Simulation summary

formula & case & theory & remark & result \\
\hline
oxygen grain boundary diffusion in fcc gold at the Σ9 (114)[1$\bar{1}$0] symmetric tilt GB & - & DFT (PBEsol) & the same calculation in r2SCAN missed its lab check & activation energy for migration of interstitial O along [1$\bar{1}$0] 0.24 eV; activation energy for migration of interstitial O along [22$\bar{1}$] 0.78 eV \\
interface diffusion of O along the Rh(111)‖3C-SiC(111) coincidence interface (Si-terminated 3C-SiC) & near-coincidence 4:3 cell, rotated through 30°, SiC layer under 0.7% and 0.7% in-plane strain & RPBE & the same calculation in r2SCAN missed its lab check; an idealized interface & activation energy for migration of interstitial O along [$\bar{1}$01] 1.62 eV; activation energy for migration of interstitial O along [1$\bar{2}$1] 1.62 eV \\